| formula | symmetry | method | compression modulus [GPa] |
|---|---|---|---|
| CdInPSe | R3m | PET-OMAD-S (machine-learned potential) | 57 |
| PbSiCSn | R3m | PBEsol | 57 |